Calculated properties

LAK on r2SCAN geometries gives a Ga atom (bonded to 4 O; 3.41 Å from the defect) at interstitial H (charge -1; as a hydroxyl; nearest metals Ga at 2.4 Å, In at 2.4 Å, Zn at 2.4 Å, In at 2.7 Å and Ga at 3.4 Å) in amorphous InGaZnO4 (cooled at 3 K/ps) (remark: such values missed their lab check; a learned potential made the glass; metals trap two of the electrons, and in HSE06 such forms are almost never as stable as charge +1; includes a lasting rearrangement of the glass) a quadrupole coupling C_Q of ⁷¹Ga of 13.2 MHz.